DFT results

1. a-InGaZnO (In:Ga:Zn = 10:1:1), O atom (bonded to 2 In and 2 Zn; 2.37 Å from the defect) at an O vacancy holding one H (charge -1; as H on metal; the missing O was bonded to 4 In; nearest metals In at 2.2 Å, In at 2.4 Å, In at 2.5 Å, In at 2.6 Å and In at 2.6 Å): r2SCAN (remark: not checked against measurements; a learned potential made the glass; it may ionize in a larger cell; metals trap two of the electrons, and in HSE06 such forms are almost never as stable as charge +1; without the cell's charged background, about 0.2 eV higher per unit of positive charge; with the core hole its sign may differ) initial-state O 1s binding-energy shift (relative to its element's mean in the defect-free film) 0.46 eV, initial-state O 1s binding-energy shift (relative to the same atom without the defect) 0.28 eV
2. vacancy-compensated Ba-doped Pca2₁ Hf0.5Zr0.5O2, Ba on 3.12% of cation sites and vacancies on 1.56% of O sites, (111) film, -3% biaxial strain, Zr16Hf15BaO63 SQS cell, single domain, axis 1 = long axis, axis 3 ∥ P (fluorite reference): r2SCAN (remark: not checked against measurements) elastic constant C44 90 GPa, elastic constant C55 92 GPa, elastic constant C66 125 GPa
3. orthorhombic Ca2MgPt2 in No. 71, (110) single crystal, transport along [1-11], fully diffuse surface scattering (p = 0): r2SCAN + a Boltzmann size-effect model (remark: not checked against measurements; its bulk resistivity comes from a calculation that missed its lab check) thin-film resistivity at 295 K (5 nm thick) 25.6 μΩ cm, thin-film resistivity at 295 K (10 nm thick) 18.4 μΩ cm, thin-film resistivity at 295 K (20 nm thick) 14.5 μΩ cm
4. isolated system of one neutral strontium atom and one neutral zirconium atom, pair energy minus the sum of the isolated-atom energies, lowest state found: scalar-relativistic PBE0 (remark: not checked against measurements) interaction energy (2.2 Å apart) 1.353 eV, interaction energy (2.4 Å apart) 0.288 eV, interaction energy (2.6 Å apart) -0.257 eV
5. c-BP, Li at an interstitial site, defect charge +1, concentration 1e20 cm⁻³, carrier-phonon scattering not included: PBEsol (partly with r2SCAN force constants) + T-matrix and Boltzmann transport (remark: the same calculation in r2SCAN missed its lab check on dopants that give free carriers) lattice thermal conductivity at 300 K (with only the defect's force-constant change, as if it had no mass) 385 W/(m K)
6. gas-phase dissociative electron attachment e⁻ + BH2(NHMe) → BH2 + NHMe⁻: B2GP-PLYP-D3(BJ)//ωB97X-D3(BJ) (remark: not checked against measurements) thermochemical threshold energy at 0 K 5.43 eV
7. gas-phase reaction BiCl3 + NH3 → BiCl2(NH2) + HCl: PBE0-D3(BJ) (remark: not checked against measurements) reaction enthalpy at 298 K 82.8 kJ/mol, reaction entropy at 298 K and 1 bar 12 J/(mol K)
8. C2H5 adsorbed on Si-terminated IrSi(011) (axes b < a < c): r2SCAN+rVV10//rev-vdW-DF2 (remark: the same calculation in rev-vdW-DF2 missed its lab check) formation energy (against CH4(g) and H2(g)) 0.33 eV
9. dissociative electron attachment to gas-phase HfFCl2 yielding Cl⁻ and HfFCl: CCSD(T)//ωB97X-D3(BJ) (remark: not checked against measurements; spin-contaminated) thermochemical threshold energy at 0 K 1.57 eV
10. polar o-phase (Pca21) ZrO2 (100) film with 8 layers of metal ions and vacuum on both sides, polarization along c, fluorine substituted for oxygen 2:1 on both surfaces, 2 O replaced per surface per 26 Å² cell: PBEsol on r2SCAN+rVV10 geometries (remark: not checked against measurements) surface energy (mean of both faces, relative to the crystal and free HF and H2O at 0 K) -1.04 J/m2, energy relative to the bulk monoclinic (P21/c) phase and free HF and H2O at 0 K -156.0 meV per cation, energy of the crystal that it was cut from relative to the bulk monoclinic (P21/c) phase 52.3 meV per cation, energy change from the bare film (per O replaced by 2 F, taking up HF and giving off H2O, negative if favorable) -2.008 eV, magnitude of the difference between its faces' vacuum levels 0.00 eV
11. a-SiBCN containing 8 at.% H (Si28B24N54C8H10 cell), reaction B-N + H2 → B-H + H-N of one molecule with one B-N bond, at one representative 1.49 Å bond, attacked B coordinated to 2 N and 1 C, leaving N coordinated to 1 B and 2 Si at 104° and 129° to that bond: r2SCAN+rVV10 (remark: this method missed its lab check on reaction energies; the glass is a bond-switching model; this glass's gap and easiest reactions may be those of defects) reaction energy (from the free gas and the empty glass, negative if favourable) 0.28 eV
12. α-cristobalite SiO2(101) with 4.9 single silanols per nm², surface O atom (bonded to Si, and to Hf of the adsorbate; 0.3 Å below the adsorbate-free surface's top heavy atom) beside the adsorbed product of the step O-HfCl3* + H2S → O-HfCl2(SH)* + HCl (earlier: HfCl4 binds at O-H and loses Cl as HCl), coverage 0.61 per nm²: HSE06 ΔSCF on r2SCAN+rVV10 geometries (remark: its lab check passed, but had no case like this; the product may have lower forms) core-level O 1s binding energy (from the vacuum level of the adsorbate-free surface, calibrated to one measured line) 537.15 eV, core-level O 1s binding-energy shift (relative to the substrate's own line) -0.80 eV
13. amorphous phase of HfO2, reaction Hf-O + H2 → Hf-H + H-O of one molecule with one Hf-O bond, one typical site with d(Hf–O) = 2.17 Å, CN(attacked Hf) = 7 O, CN(leaving O) = 4 Hf, ∠Hf–O–Hf = 101°, 106° and 130° to this bond: transition-state theory on r2SCAN+rVV10 (remark: not checked against measurements; a learned potential made the glass; the search is unsure in glasses with a metal; rough, as the saddle's unstable mode wasn't resolved; the attacked bond doesn't fully break; no tunnelling or back reaction) log10 of the rate constant in s⁻¹ (once the molecule is beside the bond, 400 °C) -1.4, log10 of the rate per bond in s⁻¹ (in equilibrium with the gas at 1 bar, 400 °C) -11.0, log10 of the rate constant in s⁻¹ (once the molecule is beside the bond, 900 °C) 4.3, log10 of the rate per bond in s⁻¹ (in equilibrium with the gas at 1 bar, 900 °C) -3.7
14. Mo(NtBu)2(NMe2)2 adsorbed on bare TiN(100), adsorbed without dissociation, 0.56/nm²: vdW-DF2 shortest bond from adsorbate N to surface Ti 1.96 Å
15. gas-phase reaction SnMeCl3 → SnCl3 + Me: a collision-limit estimate on CCSD(T)//PBE0-D3(BJ) (remark: not checked against measurements) log10 of an upper bound on the high-pressure rate constant in s⁻¹ (200 °C) -13.6, log10 of an upper bound on the high-pressure rate constant in s⁻¹ (300 °C) -8.1, log10 of an upper bound on the high-pressure rate constant in s⁻¹ (400 °C) -4.1
16. a-InZnO (In:Zn = 2:1), O atom (bonded to 1 In and 3 Zn; 2.58 Å from the defect) at an O vacancy holding one H (charge +1; as H on metal; the missing O was bonded to 3 In and 1 Zn; nearest metals Zn at 2.2 Å, In at 2.2 Å, In at 2.3 Å, In at 2.3 Å and Zn at 3.4 Å): r2SCAN (remark: such values missed their lab check; a learned potential made the glass) quadrupole coupling C_Q of ¹⁷O 1.89 MHz, field-gradient asymmetry η 0.86
17. clean (001) surface of silicon with 2×1 periodicity, reaction Ga (second layer) + Si (top layer) → Ga (top layer) + Si (second layer) (direct exchange between the top two layers; the two bonded atoms swap places directly, with no adatom or vacancy to help), surface supercell of 2.36 nm²: RPBE//r2SCAN+rVV10 (remark: not checked against measurements; a bare dimer is flat rather than buckled in some state) reaction energy -0.57 eV, reaction energy (to the product, at the best site found) -0.64 eV
18. SiHCl3* on Si-terminated TaSi2(10-12): detailed balance with unit sticking on optB88-vdW//rev-vdW-DF2 (remark: the same calculation in rev-vdW-DF2 missed its lab check on binding energies; some starts fell apart, so it may be short-lived) log10 of the desorption rate constant in s⁻¹ (200 °C) 11.1, log10 of the desorption rate constant in s⁻¹ (300 °C) 11.8, log10 of the desorption rate constant in s⁻¹ (400 °C) 12.3
19. reaction GaF3(C2H4)(g) → GaF2(C2H4)(g) + F(g): PBE0-D3(BJ)//ωB97X-D3(BJ) (remark: not checked against measurements) bond dissociation energy at 0 K 4.98 eV
20. boron outdiffusion at the molybdenum (110) surface, B coverage 1.8 nm⁻², lowest-energy subsurface site (depth ≤ 2.15 Å) → lowest-energy adsorption site: r2SCAN+rVV10 on rescaled rev-vdW-DF2 geometries (remark: not checked against measurements) overall barrier (without zero-point energy) 0.57 eV
21. (2×1) Si(001) at zero adsorbate coverage, reaction NH3(g) → NH2* + H* (dissociative adsorption) at facing atoms of two dimer rows (bare Si and bare Si), simulation cell of area 2.36 nm²: HSE06-D3(BJ)//r2SCAN+rVV10 (remark: its k-points omit Γ, so the gap may be too wide; the path was followed in a higher electronic state) theoretical gap of the thin slab with its surface states (with the products adsorbed) 0.92 eV
22. amorphous Si3N4 with 4.3 NH2 and 4.3 NH per nm², O atom (in C2F3O2; bonded to C) of reacted CF3COOH (split into C2F3O2 (on Si) and H (on N)), coverage 0.86 per nm²: r2SCAN on r2SCAN+rVV10 geometries (remark: one small patch, and a learned potential made the glass; the surface is metastable, as it has a lower form; other products may be lower; less sure, as electrons probably drifted into a level that the hole pulls down) Bader charge of O (with the core hole, counting its charge) -0.65 e, adsorbate's gain of Bader electrons with the core hole (which overstates the charge transfer) 0.14
23. isolated system of one neutral beryllium atom and one neutral gold atom, lowest state found, head-on (180° c.m. scattering), c.m. energies: scalar-relativistic CCSD(T) (remark: not checked against measurements) distance of closest approach (at 1000 eV) 0.3972 Å, distance of closest approach (at 3000 eV) 0.254 Å
24. a-InGaZnO (In:Ga:Zn = 2:2:1), O atom (bonded to 1 In, 1 Ga and 1 Zn; 2.29 Å from the defect) at interstitial H (charge +1; as a hydroxyl; nearest metals In at 2.6 Å, In at 2.8 Å, In at 2.9 Å, In at 3.0 Å and Ga at 3.1 Å): r2SCAN (remark: such values missed their lab check; a learned potential made the glass) quadrupole coupling C_Q of ¹⁷O 5.36 MHz, field-gradient asymmetry η 0.06